crystal	symmetry	case	functional	remark	specific surface energy [J/m²]
ScTaFeCo	P4mm	(110) surface, 8.7 Å thin film	r2SCAN	doubtful: it includes the strain energy of another functional's geometry	2.23
ordered InP0.4As0.6	R3m	(11-20) surface, 6.4 Å thin film	LDA	doubtful: it includes the strain energy of another functional's geometry	0.74